Computed values

crystal  system  method  result
intermediate in the aqueous cleavage of the Si-Sb bond of SiH2(OH)-SbH2 (a cluster model of antimony-doped silicon) by water (helped by H3PO4)  3 further explicit waters, etchant at 1 mol/L, direct path with no adduct; at this point: with the bond broken and a new group on the center  ωB97M-V/SMD//B3LYP-D4  intrinsic atomic orbital charge on the central Si 1.38 e; intrinsic atomic orbital charge on the leaving Sb -0.48 e
third intermediate in the aqueous cleavage of the Si-As bond of SiF3-AsH2 (a cluster model of arsenic-doped silicon) by OH⁻  3 further explicit waters, etchant at 1 mol/L, associative path; at this point: with the bond broken and a new group on the center  ωB97M-V/SMD//B3LYP-D4  intrinsic atomic orbital charge on the central Si 2.06 e; intrinsic atomic orbital charge on the leaving As -0.62 e; Si-O Wiberg bond order (new bond) 1.03
third transition state in the aqueous cleavage of the Si-Ge bond of SiH(OH)2-GeH3 (a cluster model of SiGe) by F⁻ with NH4⁺  3 further explicit waters, etchant at 1 mol/L, its parts already together, associative path; at this point: H transfer  ωB97M-V/SMD//B3LYP-D4  intrinsic atomic orbital charge on the central Si 1.71 e; intrinsic atomic orbital charge on the leaving Ge -0.13 e
INT2 of the aqueous Si–Ge bond cleavage in the SiH$_{3}$–GeH$_{3}$ cluster (SiGe model) by HF$_{2}$⁻ with NH$_{4}$⁺  3 further explicit waters, etchant at 1 mol/L, its parts already together, associative path; at this point: with the bond broken and a new group on the center  ωB97M-V/SMD//B3LYP-D4  intrinsic atomic orbital charge on the central Si 1.06 e; intrinsic atomic orbital charge on the leaving Ge -0.39 e; Si-F Wiberg bond order (new bond) 0.56